Calculated properties

Formula & Symmetry & System & Functional & Remark & Result \\
\hline
pristine copper (100) substrate & - & surface Cu atom (bonded to 8 Cu, and to N of the adsorbate; 0.3 Å above the adsorbate-free surface's top heavy atom) beside intact adsorbed SiMe3(NMe2), coverage 0.99 per nm² & PBEsol ΔSCF on r²SCAN+rVV10 geometries & its lab check passed, but had no case like this & Cu 2p3/2 core-level binding energy relative to E_F (calibrated against one experimental peak) 932.31 eV; ΔBE(Cu 2p3/2) vs. the substrate peak -0.50 eV \\
Al3Nb & #139 & Ir(Al), the lowest of the inequivalent sites & optB86b-vdW on r²SCAN geometries & not checked against measurements & Ir impurity formation energy, referenced to bulk Ir and bulk Al 0.14 eV \\